1. gaseous Se(NH2)⁺, cation of: amidoselenium: ωB97M-V//ωB97X-D3(BJ) (remark: spin-contaminated) ground-state spin multiplicity 1
2. gaseous HfCl2(NEtMe)⁻, anion of: dichloro(ethylmethylamido)hafnium: ωB97M-V//ωB97X-D3(BJ) ground-state spin multiplicity 1
3. gaseous AuS, name: gold monosulfide: ωB97M-V//ωB97X-D3(BJ) ground-state spin multiplicity 2
4. gaseous RuO(OH)⁻, anion of: hydroxooxoruthenium: ωB97M-V//ωB97X-D3(BJ) (remark: a ground state's spin is unsure) ground-state spin multiplicity 1